Computed values

Formula  System  Method  Remark  Result
otherwise H-passivated Si(001)-(2×1) surface  those unreacted Si-H bonds that were held in place (13 per cell) around the step H2O(g) → OH* + H* (at the two atoms of one dimer (bare Si and bare Ge)), cell area 2.4 nm²  finite-field PBEsol  not checked against measurements; the product may have lower forms; each bond is taken as a local mode  summed infrared intensity of their stretches (after the step, field normal to the surface) 170 km/mol
α-cristobalite SiO<sub>2</sub>(101) surface with 4.9 single silanol groups per nm²  those unreacted O-H bonds that were held in place (5 per cell) around the step O-HfCl3* + H2Se → O-HfCl2(SeH)* + HCl (earlier: HfCl4 binds at O-H and loses Cl as HCl), cell area 1.6 nm²  finite-field PBEsol  not checked against measurements; the product may have lower forms; each bond is taken as a local mode  summed infrared intensity of their stretches (after the step, field normal to the surface) 176 km/mol
hydroxylated MgO(111), with 13.1 bridging OH per nm²  those unreacted O-H bonds that were held in place (8 per cell) around the step O-H* + SiMe3(NMe2) → O-SiMe3* + HNMe2, 0.9 nm² cell  finite-field PBEsol  not checked against measurements; the product may have lower forms; each bond is taken as a local mode  summed infrared intensity of their stretches (after the step, field normal to the surface) 16 km/mol
hydroxylated monoclinic HfO<sub>2</sub>(-111) slab carrying 2.3 bridging and 2.3 terminal OH groups per square nanometer  those unreacted O-H bonds that were held in place (4 per cell) around the step O-H* + SiMe2(NMe2)2 → O-SiMe2(NMe2)* + HNMe2, cell area 1.3 nm²  finite-field PBEsol  not checked against measurements; the product may have lower forms; each bond is taken as a local mode  summed infrared intensity of their stretches (after the step, field normal to the surface) 47 km/mol
Ge(100)-(2×1) with the dangling bond of each dimer atom saturated by H  those unreacted Ge-H bonds that were held in place (7 per cell) around the step Ge-H* + HfCl4 → Ge-Cl* + HfHCl3, cell area 1.3 nm²  finite-field PBEsol  not checked against measurements; each bond is taken as a local mode  summed infrared intensity of their stretches (before the step, field normal to the surface) 176 km/mol